Calculated properties

CaPdNiP2 (space group I-4m2) was studied in MACE-MPA-0 (machine-learned potential), where its volume equals 15.7 Å³/atom.
ordered GaP0.6Sb0.4 (space group Imm2) was studied in PBEsol, where its volume equals 23.1 Å³/atom.
Within EAM (force field), Pt3Cu2 (space group C2/m) is found to have a volume of 13.7 Å³/atom.
Within PET-MAD-S 1.6 (machine-learned potential), ordered Ba5As0.5P2.5 (space group Amm2) is found to have a volume of 35.7 Å³/atom.